| crystal | space group | method | remark | energy of formation [eV per atom] | expt. |
|---|---|---|---|---|---|
| In₄NP₂As | Pm | DFT-r2SCAN | - | -0.20 | - |
| PtTeF₂ | P2₁/m | SCAN+rVV10 | doubtful: it includes the strain energy of another functional's geometry | -1.30 | - |
| AuIn | P1̄ | OFR2 | doubtful: it includes the strain energy of another functional's geometry | -0.22 | AuIn (phase not stated): formation enthalpy -10.8 kcal/mol (298.15 K) |
| Cd₂MnICl₅ | Cm | r2SCAN+rVV10 | - | -1.42 | - |